Calculated properties

crystal  space group  method  electron effective mass m* [m_e]
Cs2Zn(CO3)2  R-3m  r2SCAN+rVV10  0.70
PbInO(AsO4)  C2/c  r²SCAN  1.20